Calculated properties

Task: estimate the r2SCAN (on a learned potential's structures, which DFT didn't relax again where its forces were small, with any size correction from that potential's own relaxations) result for ZnBe3O4 (space group I-42m) (ion: H, by: interstitial, charge: 0, directions: 1).
Answer: E$_{m}$(H_i) for the lowest-barrier path in a neutral cell 0.34 eV